PBEsol+D3 predicts that ordered Ga₀.₁₂₅Al₀.₈₇₅As₀.₅Sb₀.₅ in Cm ((100) biaxial strain, ε = +3%) has a computed E_g of 0.3 eV.
HSE06@PBE predicts that ilmenite-type ZnGeO₃ has a computed E_g of 4.3 eV.
DFT-LDA gives TiSnSe₄ in P2/m (constrained to the ZrSnSe₄ lattice) a computed E_g of 0.0 eV.
HSE06@PBE gives paraelectric LiTaO₃ a computed E_g of 5.3 eV. As measured, LiTaO3 (R3c) has a band gap of 4.7 eV.